When orthorhombic FeCoP2 (space group Pmn21) is calculated with r2SCAN, the net magnetic moment is 0.00 μB/atom.
When RbBaBiF6 (space group P3) is calculated with r2SCAN, the net magnetic moment is 0.00 μB/atom.
We ran r2SCAN on hexagonal CsBr2F (space group P-6m2) and found that its net magnetic moment is 0.00 μB/atom.
We ran r2SCAN on Zr3Sn2C2 (space group P-3m1) and found that its net magnetic moment is 0.00 μB/atom.
We ran PBE on rhombohedral Lu2Nb2CN3 (space group R-3m) and found that its net magnetic moment is 0.00 μB/atom.
We ran r2SCAN on tetragonal Zn2GeO4 (space group I-42d) and found that its net magnetic moment is 0.00 μB/atom.
We ran r2SCAN on triclinic Be3Ga7AlI16 (space group P1) and found that its net magnetic moment is 0.00 μB/atom.
We ran r2SCAN+rVV10 on trirutile MgSb2O6 and found that its net magnetic moment is 0.00 μB/atom.
We ran r2SCAN on Rh2PdPt (space group R3m) (remark: the magnetic order is undecided) and found that its net magnetic moment is 0.00 μB/atom.
When LiZnInO3 (space group Imm2) is calculated with r2SCAN, the net magnetic moment is 0.00 μB/atom.
We ran r2SCAN on triclinic ScMo6S8 (space group P-1) and found that its net magnetic moment is 0.00 μB/atom.
When α-PbO2-type SnO2 is calculated with r2SCAN+rVV10, the net magnetic moment is 0.00 μB/atom.
When tetragonal ThP2S6 (space group P42/m) is calculated with r2SCAN, the net magnetic moment is 0.00 μB/atom.
We ran r2SCAN on monoclinic CdTa(BF4)F6 (space group P21/c) and found that its net magnetic moment is 0.00 μB/atom.
We ran r2SCAN on tetragonal Co5Ir3P4 (space group P-4m2) and found that its net magnetic moment is 0.00 μB/atom.
When orthorhombic Ni2P (space group Pnma) is calculated with PBEsol, the net magnetic moment is 0.00 μB/atom.